Calculated properties

monoclinic ordered Ba0.5Ca0.5N2 (C2, no. 5), shear strain of +3% between the [001] and [010] directions
functional: WC
computed band-gap energy: 0.00 eV

tetragonal Ti2HfIr2CoAl2 (P-4m2, no. 115)
functional: GGA-PBEsol
frequency of the lowest Γ-point optical mode (negative values denote imaginary frequencies): 86.63 1/cm

monoclinic BaO4 (P2/m, no. 10)
functional: r2SCAN-L
589 nm reflectivity: 12.40 %
refractive index at 589 nm: 0.486
k at 589 nm: 0.104
refractive index at 193 nm: 1.581
k at 193 nm: 0.595

tetragonal Ba2Ni3PdP8 (P-4m2, no. 115)
functional: r2SCAN meta-GGA
average volume per atom: 18.1 A^3/atom

GaAl3P3As (R3m), on the lattice of GaAl3P3Sb
functional: HSE06 hybrid DFT
computed E_g^dir: 2.077 eV
reciprocal of the direction-averaged inverse hole effective mass: 0.277 m_e
Hill-averaged shear modulus G_H: 48.64 GPa
Hill Young's modulus E_H: 116.9 GPa
C11: 136.8 GPa
C12: 33.06 GPa

monoclinic C5H12N2S (P21/c, no. 14), at 0.5 GPa
functional: r2SCAN+D4
reciprocal of the direction-averaged inverse hole effective mass: 3.178 m_e

GaScO3 (R3m)
functional: r2SCAN meta-GGA
m_e*: 0.30 m_e

rhombohedral MgSc2SiSe6 (R-3, no. 148)
functional: HSE06 hybrid DFT
ΔE_f: -1.24 eV per atom

monoclinic Mg2ZrSnN4 (P2/m, no. 10)
functional: EV93
computed E_g^dir: 1.829 eV

triclinic C4H16B5NO11 (P1, no. 1)
functional: rVV10
remark: doubtful: the cell isn't fully relaxed
reciprocal of the direction-averaged inverse hole effective mass: 8.052 m_e

rhombohedral Pb2Zn3S5 (R3m, no. 160), at 3 GPa
functional: GGA-PBEsol
m_e*: 0.77 m_e

Sn4H8N2S2 (C2/c)
functional: rVV10
reciprocal of the direction-averaged inverse hole effective mass: 2.123 m_e
Hill-averaged shear modulus G_H: 6.39 GPa
Hill Young's modulus E_H: 16.39 GPa
Poisson's ratio (Hill): 0.282

rhombohedral RaNiCl6 (R-3m, no. 166)
functional: BEEF-vdW
bulk modulus B: 17 GPa

cubic HfPdNiAl (F-43m, no. 216)
functional: MACE-MPA-0 (machine-learned potential)
ΔE_f: -0.69 eV per atom

tetragonal ordered In0.5Ga0.5BN2 (I-42m, no. 121)
functional: HSE06 hybrid DFT
C33: 476.4 GPa
C44: 165.2 GPa
Poisson's ratio (Hill): 0.252
empirically predicted hardness H_V: 22.49 GPa
aggregate compressional wave velocity V_P: 8.668 km s⁻¹
speed of sound (shear waves, polycrystal): 4.994 km s⁻¹

Pb3Sn2HgS6 (C2/m)
functional: HSE06 hybrid DFT
average volume per atom: 25.5 A^3/atom